Simulation summary

At the HSE06 hybrid DFT level, BaP$_{2}$Zr (11$\bar{2}$0) (#166) (d$_{slab}$ = 7.8 Å) shows a calculated band gap of 0.83 eV.
At the DFT (PBEsol) level, Fe14CoNi (I4/mmm) shows a calculated band gap of 0.00 eV.
At the AM05 level, Ca$_{3}$Pd$_{2}$Sn$_{3}$ (#12) shows a calculated band gap of 0.00 eV.
At the rSCAN level, strontium selenate (#88) shows a calculated band gap of 4.54 eV.
At the HSE06 hybrid DFT level, FGaMoO$_{4}$ (100) (#129) (d$_{slab}$ = 13.6 Å) shows a calculated band gap of 4.59 eV.
At the r2SCAN meta-GGA level, As$_{2}$GaIn$_{3}$Sb$_{2}$ (#38) (remark: doubtful: the gap is so narrow that the bands may be crossed or inverted) shows a calculated band gap of 0.14 eV.
According to DFT (PBEsol), Mn$_{3}$SiTi$_{2}$ (10$\bar{1}$0) (#194) (d$_{slab}$ = 12.2 Å) has a calculated band gap of 0.00 eV.
At the HSEsol level, the (100) surface of Rh2Si (Pnma) (10.7 Å film) shows a calculated band gap of 0.00 eV.
According to DFT (PBEsol), the (001) surface of FeAuSb4 (P21/c) (12.9 Å film) has a calculated band gap of 0.00 eV.
At the DFT-LDA level, Heusler GaNi$_{2}$V shows a calculated band gap of 0.00 eV.
According to r2SCAN meta-GGA, Mo$_{3}$Ti$_{2}$ (#12) has a calculated band gap of 0.00 eV.
According to HSE06 hybrid DFT, Ir3Ge (I4/mcm) has a calculated band gap of 0.00 eV.
At the HSE03 level, GeLi$_{2}$PbS$_{3}$Se (010) (#8) (d$_{slab}$ = 18.4 Å) shows a calculated band gap of 2.64 eV.
At the HSE06 hybrid DFT level, Ga$_{2}$Sc$_{2}$Zr (100) (#127) (d$_{slab}$ = 11.4 Å) shows a calculated band gap of 0.00 eV.
At the MS-B86bl level, Ag$_{3}$Te$_{2}$ (001) (#113) (d$_{slab}$ = 5.1 Å) shows a calculated band gap of 0.00 eV.
According to r2SCAN meta-GGA, HfTiSe3Te (Pm) has a calculated band gap of 0.00 eV.
At the HSEsol level, Ba$_{2}$Li$_{2}$S$_{5}$Th (100) (#12) (d$_{slab}$ = 12.0 Å) shows a calculated band gap of 2.78 eV.
At the DFT (PBEsol) level, the (100) surface of Na2CdSiSe4 (I-4) (10.0 Å film) shows a calculated band gap of 1.96 eV.
At the r2SCAN meta-GGA level, a slab model of the (100) surface of AlGeSc (thickness ≈ 8 Å, indices referred to the ordered cell, In substituted for the outermost Al) shows a calculated band gap of 0.00 eV.
According to HSE06 hybrid DFT, the (100) surface of La4Cu2O (I4/mmm) (9.8 Å film) has a calculated band gap of 0.00 eV.
At the WC level, AlCu$_{2}$InTe$_{4}$ (100) (#121) (d$_{slab}$ = 12.2 Å) shows a calculated band gap of 0.70 eV.
According to DFT-LDA, Ga$_{2}$N$_{3}$Sc (#36) has a calculated band gap of 2.43 eV.
At the DFT-LDA level, CuGaU (10$\bar{1}$0) (#194) (d$_{slab}$ = 15.8 Å) shows a calculated band gap of 0.00 eV.
According to HSE06 hybrid DFT, a slab model of the (11$\bar{2}$0) surface of Au$_{4}$InMgSc$_{2}$ (~12 Å thick ({110} of the parent cubic lattice), outermost In replaced by Ga) has a calculated band gap of 0.00 eV.